Computed values

Calculations on an In atom (bonded to 5 O; 3.74 Å from the defect) at interstitial H (charge -1; as H on metal; nearest metals Zn at 1.6 Å, Zn at 2.6 Å, Ga at 2.7 Å, Zn at 3.1 Å and In at 3.1 Å) in reduced-density amorphous InGaZnO4 (ρ = 5.24 g cm⁻³) with LAK on r2SCAN geometries (remark: such values missed their lab check, which had only other elements; a learned potential made the glass; usually not the lowest form at this charge) yield an indium-115 quadrupolar coupling C_Q of 194 MHz.